orthorhombic Pd$_5$PtGeSi$_2$ (010) surface in Amm2, no. 38, 16.7 Å slab; r2SCAN+SOC (remark: doubtful: it includes the strain energy of another functional's geometry); surface energy σ 1.52 J/m2
triclinic Cd$_3$STe$_2$ in P1, no. 1, tellurium-site arsenic ($\mathrm{As_{Te}}$) (site 1 of 4), substituted fraction x = 1/8; r²SCAN; ΔE$_{sub}$ 1.48 eV
Sr2SnO2S2 in C2/m, (010) surface, 3.8 Å film; HSE06; mean NN distance 2.181 Å; slab thickness between the outermost nuclei 3.858 Å; closest atom–atom distance 1.966 Å
orthorhombic Zr$_2$O$_2$TeS in Imma, no. 74; r²SCAN (remark: doubtful: it includes the strain energy of another functional's geometry); enthalpy of formation -2.57 eV/atom
Co2Pt3 in I4/mmm, (110) surface, 7.6 Å film; r²SCAN; density of electronic states g(E) within roughly 0.2 eV on either side of the Fermi level 0.913 states/eV per atom; spin polarisation in the vicinity of the Fermi level -46.84 %; largest atomic spin magnetic moment 2.231 μB
orthorhombic ZnFrI$_3$ (010) surface in Cmc2$_1$, no. 36, 14.7 Å slab; r²SCAN; valence band maximum below the vacuum level 6.19 eV
rhombohedral Sc$_3$S$_2$ (11-20) surface in R-3m, no. 166, 3.6 Å slab; GGA-PBEsol; density of electronic states g(E) within roughly 0.2 eV on either side of the Fermi level 1.464 states/eV per atom
Ga3N2P in C2; GGA-PBEsol; calculated electronic band gap 0.94 eV
tetragonal AuAgFr$_2$Cl$_6$ (100) surface in I4/mmm, no. 139, 14.5 Å slab; HISS; calculated electronic band gap 2.59 eV
cubic GaCoTaLi (110) surface in F-43m, no. 216, 8.3 Å slab; r2SCAN+rVV10; surface energy σ 2.43 J/m2
monoclinic SnHf$_4$S$_{10}$ in C2/m, no. 12; HSE06+D3; calculated E$_g$ (direct) 2.133 eV
monoclinic Al$_2$InAsSb$_2$ in Cm, no. 8; HSE06; calculated electronic band gap 0.41 eV